Calculated properties

4H-silicon carbide, defect pair of titanium incorporated on the silicon sublattice and a hydrogen interstitial defect, 4H host, defect with charge -1 and Cs point-group symmetry by PBEsol at r2SCAN's lattice -> d(H–Ti) at the defect 1.756 angstrom